Formula  System  Functional  Remark  W 4f7/2 BE (vs. E$_{F}$, one-point calibration to experiment) [eV]  XPS chemical shift of W 4f7/2 from the substrate component [eV]
adsorbate-free W (110) facet  surface W atom (bonded to 10 W, and to C of the adsorbate; level with the adsorbate-free surface's top heavy atom) beside reacted COS (split into CO (on W) and S (on W)), adsorbate coverage of 0.88 per nm²  RPBE ΔSCF on r2SCAN+rVV10 geometries  its lab check passed, but had no case like this; other products may be lower  31.20  -0.19